DFT results

When Hf2PSn in #194 is calculated with r²SCAN, the mean Bader basin volume V_Bader of Hf is 15.0 Å³, the mean Bader basin volume V_Bader of Sn is 29.7 Å³ and the mean Bader basin volume V_Bader of P is 22.3 Å³.